Computed values

Ti₃GaC (space group Pm3̄m), neutral interstitial Ga (Gaᵢ), 40-atom cell by DFT-HSE06 → DOS within ~0.4 eV of E_F 0.483 states/eV per atom